Computed values

Crystal & Space group & System & Method & Remark & Result \\
\hline
ordered Sc$_{0.25}$Ga$_{0.75}$N & Cm, #8 & at 300 K & r²SCAN & - & κ$_L$ 66 W/(m·K); isotope-pure lattice thermal conductivity (LTC) 70 W/(m·K); lattice thermal conductivity of a polycrystal with 100 nm grains 27 W/(m·K); phononic thermal diffusivity 27 mm²/s; volumetric heat capacity at constant volume 2.46 MJ/(m³ K); heat-capacity-weighted relative anharmonic linewidth (% of phonon frequency) 0.41 \\
ZnInAlSe4 & I-4 & at 600 K & r²SCAN+rVV10 & - & κ$_L$ 3.0 W/(m·K); isotope-pure lattice thermal conductivity (LTC) 3.1 W/(m·K); lattice thermal conductivity of a polycrystal with 100 nm grains 2.0 W/(m·K); phononic thermal diffusivity 1.9 mm²/s; volumetric heat capacity at constant volume 1.60 MJ/(m³ K); heat-capacity-weighted relative anharmonic linewidth (% of phonon frequency) 2.3 \\
LiAuF4 & C2/c & at 300 K & r²SCAN & - & a-axis phonon thermal conductivity κ$_{ph}$ 2.4 W/(m·K); κ$_{ph}$ ∥ b 1.2 W/(m·K); lattice thermal conductivity along the c axis 2.4 W/(m·K) \\
NiTaO$_4$ (nickel tantalum oxide) & I4$_1$md, #109 & at 300 K & r²SCAN+U & - & κ$_L$ 8.3 W/(m·K); isotope-pure lattice thermal conductivity (LTC) 8.4 W/(m·K); lattice thermal conductivity of a polycrystal with 100 nm grains 5.2 W/(m·K); phononic thermal diffusivity 2.9 mm²/s; volumetric heat capacity at constant volume 2.92 MJ/(m³ K); heat-capacity-weighted relative anharmonic linewidth (% of phonon frequency) 1.8 \\
LaGaSe2 & Cm & at 600 K & r²SCAN+rVV10 & - & κ$_L$ 1.3 W/(m·K); isotope-pure lattice thermal conductivity (LTC) 1.3 W/(m·K); lattice thermal conductivity of a polycrystal with 100 nm grains 1.0 W/(m·K); phononic thermal diffusivity 0.76 mm²/s; volumetric heat capacity at constant volume 1.66 MJ/(m³ K); heat-capacity-weighted relative anharmonic linewidth (% of phonon frequency) 4.0 \\
MgNiCoF6 & P-31c & at 300 K & r²SCAN+U & - & κ$_L$ 8.2 W/(m·K); isotope-pure lattice thermal conductivity (LTC) 8.3 W/(m·K); lattice thermal conductivity of a polycrystal with 100 nm grains 5.8 W/(m·K); phononic thermal diffusivity 2.6 mm²/s; volumetric heat capacity at constant volume 3.14 MJ/(m³ K); heat-capacity-weighted relative anharmonic linewidth (% of phonon frequency) 1.5 \\
tetragonal Ni$_3$P & - & at 600 K & r²SCAN & metallic, and in good metals electrons carry most of the heat; the lattice part leaves out scattering by electrons, so may be too high & a-axis phonon thermal conductivity κ$_{ph}$ 1.7 W/(m·K); κ$_{ph}$ ∥ b 1.7 W/(m·K); lattice thermal conductivity along the c axis 1.6 W/(m·K) \\
Ce$_2$N$_2$Se & P$\bar{3}$m1, #164 & at 300 K & r²SCAN & - & a-axis phonon thermal conductivity κ$_{ph}$ 14 W/(m·K); κ$_{ph}$ ∥ b 14 W/(m·K); lattice thermal conductivity along the c axis 9.1 W/(m·K) \\
Cs$_2$Zn$_3$S$_4$ (cesium zinc sulfide) & Ibam, #72 & at 300 K & r²SCAN+rVV10 & - & a-axis phonon thermal conductivity κ$_{ph}$ 2.1 W/(m·K); κ$_{ph}$ ∥ b 2.0 W/(m·K); lattice thermal conductivity along the c axis 1.4 W/(m·K) \\
BaMn(AsO$_4$)$_2$ & C2/m, #12 & at 600 K & r²SCAN+U & - & a-axis phonon thermal conductivity κ$_{ph}$ 1.3 W/(m·K); κ$_{ph}$ ∥ b 2.1 W/(m·K); lattice thermal conductivity along the c axis 0.94 W/(m·K) \\
In2SiO5 & Pnnm & at 600 K & r²SCAN & - & κ$_L$ 3.1 W/(m·K); isotope-pure lattice thermal conductivity (LTC) 3.1 W/(m·K); lattice thermal conductivity of a polycrystal with 100 nm grains 2.3 W/(m·K); phononic thermal diffusivity 1.2 mm²/s; volumetric heat capacity at constant volume 2.60 MJ/(m³ K); heat-capacity-weighted relative anharmonic linewidth (% of phonon frequency) 3.7 \\
BaZrWO$_6$ (barium zirconium tungsten oxide) & P$\bar{3}$1c, #163 & at 600 K & r²SCAN & - & κ$_L$ 1.4 W/(m·K); isotope-pure lattice thermal conductivity (LTC) 1.4 W/(m·K); lattice thermal conductivity of a polycrystal with 100 nm grains 1.3 W/(m·K); phononic thermal diffusivity 0.57 mm²/s; volumetric heat capacity at constant volume 2.41 MJ/(m³ K); heat-capacity-weighted relative anharmonic linewidth (% of phonon frequency) 7.9 \\